When HfZrO4 [P-4m2] (+1% biaxial strain in the (110) plane) is calculated with PBE, the energy relative to the unstrained structure is 2.415 meV/atom and the average in-plane normal stress (+ tensile, − compressive) is 3.563 GPa. When ordered In0.75Ga0.25Te0.5S0.5 [#156] (under biaxial strain of +1.5% in the (0001) plane) is calculated with PBE+D3(BJ), the energy relative to the unstrained structure is 2.914 meV/atom and the average in-plane normal stress (+ tensile, − compressive) is 1.067 GPa. We ran r2SCAN on ordered W0.5Mo0.5O3 [#103] (under biaxial strain of -0.5% in the (100) plane) and found that its energy relative to the unstrained structure is 0.351 meV/atom and its average in-plane normal stress (+ tensile, − compressive) is -0.846 GPa. When WSiC2 [P3m1] (+1% biaxial strain in the (0001) plane) is calculated with PBEsol, the energy relative to the unstrained structure is 3.160 meV/atom and the average in-plane normal stress (+ tensile, − compressive) is 4.261 GPa. When Co2AgCu [P2/m] (+0.75% biaxial strain in the (001) plane) is calculated with EAM (force field), the energy relative to the unstrained structure is 1.115 meV/atom and the average in-plane normal stress (+ tensile, − compressive) is 1.791 GPa. When KCdSb [P4/nmm] (+1.5% uniaxial strain along [110]) is calculated with PBEsol, the energy relative to the unstrained structure is 0.714 meV/atom and the σ (uniaxial, tension positive) is 0.496 GPa. We ran SevenNet-l3i5 (machine-learned potential) on Ba2ZrPbO6 [P4/mmm] (-1.2% biaxial strain in the (001) plane) and found that its energy relative to the unstrained structure is 4.004 meV/atom and its average in-plane normal stress (+ tensile, − compressive) is -3.438 GPa. We ran PBEsol on NiYbSb [#216] (under biaxial strain of +2.4% in the (001) plane) and found that its energy relative to the unstrained structure is 13.17 meV/atom and its average in-plane normal stress (+ tensile, − compressive) is 4.138 GPa. When AlNbTiC [#164] (under uniaxial strain of +2.4% in the [1-100] direction) is calculated with PBEsol, the energy relative to the unstrained structure is 7.077 meV/atom and the σ (uniaxial, tension positive) is 6.600 GPa. When stannite CZTS (under uniaxial strain of +1.5% in the [001] direction) is calculated with PBE, the energy relative to the unstrained structure is 0.693 meV/atom and the σ (uniaxial, tension positive) is 0.761 GPa. We ran LDA on GeHf3O8 [C2] (+3.38% shear strain between [001] and [010]) (remark: doubtful: it includes the strain energy of another functional's geometry) and found that its energy relative to the unstrained structure is 2.098 meV/atom. We ran PBE+D3(BJ) on WSeTe [#186] (+1.5% biaxial (0001) strain at constant perpendicular cell length) and found that its energy relative to the unstrained structure is 5.952 meV/atom and its average in-plane normal stress (+ tensile, − compressive) is 2.809 GPa.